DFT results

formula & symmetry & theory & remark & result \\
\hline
Fe$_3$Al$_2$Ge (iron aluminum germanide) & P6$_3$/mmc, No. 194 & r²SCAN+rVV10 & - & largest atom-resolved magnetic moment 2.30 μ_B; saturation magnetisation μ_0M_s 0.00 T; magnitude of the spin polarisation P at the Fermi energy 0.00 %; E(lowest non-FM order) − E(FM) -52 meV per magnetic atom \\
CrTi$_5$Nb$_{18}$O$_{36}$ (chromium titanium niobium oxide) & P3, No. 143 & r²SCAN+U & - & largest atom-resolved magnetic moment 2.39 μ_B \\
Sr6BiFe(BO3)6 & R-3 & r2SCAN meta-GGA & the magnetic order is undecided & largest atom-resolved magnetic moment 3.98 μ_B; saturation magnetisation μ_0M_s 0.15 T; E(lowest non-FM order) − E(FM) 0.0 meV per magnetic atom \\
intermetallic ScZrMnNi$_3$ & R3m, No. 160 & r2SCAN meta-GGA & - & largest atom-resolved magnetic moment 3.14 μ_B; saturation magnetisation μ_0M_s 0.41 T; magnitude of the spin polarisation P at the Fermi energy 1 %; E(lowest non-FM order) − E(FM) 63 meV per magnetic atom \\
Ge$_3$Lu$_8$NiO$_{20}$ & P1, No. 1 & r2SCAN meta-GGA & - & largest atom-resolved magnetic moment 1.97 μ_B; saturation magnetisation μ_0M_s 0.00 T; E(lowest non-FM order) − E(FM) -7 meV per magnetic atom \\
monoclinic MoCoSr$_2$O$_6$ & C2/m & r²SCAN+U & - & largest atom-resolved magnetic moment 2.61 μ_B; saturation magnetisation μ_0M_s 0.00 T; E(lowest non-FM order) − E(FM) -12 meV per magnetic atom \\
Sc3MoO6 & R-3 & r2SCAN meta-GGA & - & largest atom-resolved magnetic moment 1.64 μ_B; saturation magnetisation μ_0M_s 0.00 T; E(lowest non-FM order) − E(FM) -7 meV per magnetic atom \\
AsNi$_5$Se$_2$ & I4/mmm, No. 139 & r²SCAN+rVV10 & the magnetic order is undecided & largest atom-resolved magnetic moment 0.20 μ_B; saturation magnetisation μ_0M_s 0.09 T; magnitude of the spin polarisation P at the Fermi energy 24 %; E(lowest non-FM order) − E(FM) 1 meV per magnetic atom \\
Cu$_6$MnWSe$_8$ (copper manganese tungsten selenide) & P-4m2, No. 115 & r²SCAN+rVV10 & - & largest atom-resolved magnetic moment 3.51 μ_B; saturation magnetisation μ_0M_s 0.10 T; magnitude of the spin polarisation P at the Fermi energy 100 %; E(lowest non-FM order) − E(FM) 31 meV per magnetic atom \\
intermetallic Tm$_2$Mn$_2$Co$_{15}$ & R-3m, No. 166 & r2SCAN meta-GGA & 4f moments left out & largest atom-resolved magnetic moment 3.47 μ_B; saturation magnetisation μ_0M_s 1.52 T; magnitude of the spin polarisation P at the Fermi energy 49 %; E(lowest non-FM order) − E(FM) 113 meV per magnetic atom \\
Fe4Co & I4/mmm & r²SCAN+rVV10 & - & largest atom-resolved magnetic moment 2.88 μ_B; saturation magnetisation μ_0M_s 2.53 T; magnitude of the spin polarisation P at the Fermi energy 37 %; E(lowest non-FM order) − E(FM) 152 meV per magnetic atom \\
CoGeSc$_2$Si & C2/m, No. 12 & r2SCAN meta-GGA & the magnetic order is undecided & largest atom-resolved magnetic moment 0.74 μ_B; saturation magnetisation μ_0M_s 0.00 T; magnitude of the spin polarisation P at the Fermi energy 0.00 %; E(lowest non-FM order) − E(FM) -1 meV per magnetic atom \\